Computed values

r²SCAN+rVV10 predicts that monoclinic C7H7MgNO6 (space group C2/c, no. 15) has an O 2p PDOS per atom integrated over occupied states of 4.9 and a centre of gravity of the occupied O 2p states with respect to the top of the valence band of -2.66 eV.